Si6CSn4Ge in P1
functional: WC
remark: doubtful: it includes the strain energy of another functional's geometry
energy of mixing from Si6CGe5 and Si6CSn5 in the C2 structure: 20.98 meV/atom